DFT results

* zirconium diphosphide (space group Pnma, No. 62): rev-vdW-DF2 minimum P-P distance 2.377 Å, closest P-Zr contact 2.708 Å
* VP4 (space group C2/c): rev-vdW-DF2 minimum P-P distance 2.225 Å, closest P-V contact 2.340 Å, minimum V-V distance 3.215 Å